Calculated properties

hexagonal La2O3 (P-3m1), Hf on La's site next to a vacancy of O, charge 0, spin 1/2, on the O site with 4 La at a mean 2.39 Å, about Cs symmetry, nucleus: La with 7 O at 2.36 to 2.70 Å, 3.76 Å from the atom with the most spin by DFT-HSE06 (remark: hardly checked against measurements for such a metal; this charge is never the stable one; the orbital term is left out, and may be large; the isotropic part lacks core polarization) → ¹³⁹La Fermi contact hyperfine coupling 14.1 MHz, b(¹³⁹La) (A∥ = a_iso + 2b) 1.86 MHz